With r2SCAN, we obtain for H at an interstitial site next to a Zr vacancy (H_i–V_Zr) in tetragonal ZrSiO4 (space group I4_1/amd, tetragonal) (defect charge of -3) a net Bader charge of one oxygen atom located 3.8 Å from the centre of the defect of -1.49 e and a net Bader charge of one zirconium atom located 4.1 Å from the centre of the defect of 2.73 e. Calculations on the reaction O-In(NMe2)2* + H2O → O-In(NMe2)(OH)* + HNMe2 (co-reactant's ligand exchange; following O-H* + In(NMe2)3 → O-In(NMe2)2* + HNMe2; the grafted In is bonded to one O and two OH of the surface) on hydroxylated β-Ga2O3(010), with 5.8 terminal OH and 5.8 bridging OH per nm² (1.37 nm² cell) with rev-vdW-DF2//r2SCAN+rVV10 (remark: r2SCAN+rVV10 missed its lab check on barriers; a barrierless path may exist; a higher saddle may lie on the way; the saddle covers only a later part of the step; the saddle covers only part of the step) yield a reverse reaction barrier relative to the adsorbed product state of 0.01 eV. Calculations on the gas-phase addition MoO2(acac)2 + BCl3 → MoO(BCl2O)(acac)2Cl (acac: acetylacetonate) with ωB97M-V//ωB97X-D3(BJ) yield an Eckart transmission coefficient for the highest-energy transition state at 100 °C of 1, an Eckart transmission coefficient for the highest-energy transition state at 200 °C of 1, an Eckart transmission coefficient for the highest-energy transition state at 300 °C of 1 and an Eckart transmission coefficient for the highest-energy transition state at 400 °C of 1. With r2SCAN, we obtain for an O atom (bonded to 4 In; 3.56 Å from the defect) at an O vacancy holding one H (charge +1; as H on metal; the missing O was bonded to 3 In and 1 Zn; nearest metals In at 1.8 Å, In at 2.0 Å, Zn at 2.2 Å, In at 2.4 Å and In at 3.4 Å) in amorphous In-Zn oxide (In:Zn = 5:1) (remark: such values missed their lab check; a learned potential made the glass; includes a lasting rearrangement of the glass) a C_Q(¹⁷O) of -1.19 MHz and an electric field gradient asymmetry parameter of 0.25. Calculations on the gas-phase ligand-exchange reaction RuH3F2 + SiH4 → RuH4F + SiH3F with PBE0-D3(BJ)//ωB97X-D3(BJ) (remark: not checked against measurements) yield a reaction enthalpy ΔHr (298 K) of -125.9 kJ mol⁻¹. Calculations on an In substitutional on Ga next to a Ca substitutional on Ga (In_Ga–Ca_Ga) in GaN (charge +1, spin 1, about Cs symmetry, nucleus: In with 4 N at 2.08 to 2.12 Å, part of the defect, 4.83 Å from the atom with the most spin) with PBEsol on HSE06 geometries yield a ¹¹⁵In nuclear quadrupole coupling constant of -71.1 MHz and an integrated spin magnetization in the atom's Voronoi volume of 0.001 electrons. Calculations on an Ag substitutional on Hf (Ag_Hf) in 1T-HfS2 (space group P-3m1, trigonal) with r2SCAN+rVV10 with HSE06 band edges (remark: less sure for a partly filled d or f shell) yield a donor level (0/1+) above Ev of 0.14 eV, a donor level (0/1+) below Ec of 1.72 eV, an acceptor level (1-/0) above Ev of 0.45 eV and an acceptor level (1-/0) below Ec of 1.40 eV. With harmonic transition-state theory on optB88-vdW//rev-vdW-DF2, we obtain for SiH2I2* → SiH2I* + I* on Si-terminated NiSi2(111) with 15.6 Si/nm² preadsorbed (1.15 nm² surface supercell) (remark: the same calculation in rev-vdW-DF2 missed its lab check on clean surfaces' barriers) a log10(kf/s⁻¹) at 200 °C of 8.3, a log10(kf/s⁻¹) at 300 °C of 9.0, a log10(kf/s⁻¹) at 400 °C of 9.5 and a log10 of the fraction of gas-phase collisions with the surface that lead to reaction at 300 °C of -2.9.